HSE06 run on antiferrodistortive strontium titanium oxide, Co at the Ti position (Co_{Ti}), charge 0, spin 1/2, about C1 symmetry, nucleus: Sr with 12 O at 2.68 to 2.83 Å, 3.33 Å from the atom with the most spin (remark: some of the distortion may be the host's own; the isotropic part lacks core polarization) finished: isotropic ⁸⁷Sr hyperfine coupling a = -1.71 MHz, axial ⁸⁷Sr hyperfine coupling b (A∥ = a + 2b) = -0.34 MHz
HSE06 run on HfZrO4 (hafnium zirconate) (#7), Sr at the Hf position complexed with N at the O position (Sr_{Hf}–N_{O}), polar orthorhombic phase, Hf and Zr in alternate (001) planes, charge +2, spin 1/2, on the O site with 2 Hf and 1 Zr at a mean 2.11 Å, about C1 symmetry, nucleus: Sr with 7 O at 2.26 to 2.79 Å and 1 N at 2.53 Å, part of the defect, 2.53 Å from the atom with the most spin (remark: the isotropic part lacks core polarization) finished: isotropic ⁸⁷Sr hyperfine coupling a = 1.80 MHz, axial ⁸⁷Sr hyperfine coupling b (A∥ = a + 2b) = -0.57 MHz
PBEsol on HSE06 geometries run on β-gallia (#12), Sr at the Ga position (Sr_{Ga}), charge +2, spin 3/2, on the Ga site with 6 O at a mean 2.00 Å, about Cs symmetry, nucleus: Sr with 7 O at 2.33 to 2.76 Å, part of the defect, 2.38 Å from the atom with the most spin (remark: a lower, rearranged state exists; a state with opposed spins is lower; the ground state is unsure; the isotropic part lacks core polarization) finished: isotropic ⁸⁷Sr hyperfine coupling a = -1.01 MHz, axial ⁸⁷Sr hyperfine coupling b (A∥ = a + 2b) = -1.57 MHz
PBEsol on HSE06 geometries run on monoclinic zirconium oxide (#14), Sr at the Zr position complexed with Ge at the Zr position (Sr_{Zr}–Ge_{Zr}), charge -1, spin 1/2, about C1 symmetry, nucleus: Sr with 7 O at 2.29 to 2.57 Å, part of the defect, 4.45 Å from the atom with the most spin (remark: this charge is never the stable one; the isotropic part lacks core polarization) finished: isotropic ⁸⁷Sr hyperfine coupling a = -8.12 MHz, axial ⁸⁷Sr hyperfine coupling b (A∥ = a + 2b) = -2.28 MHz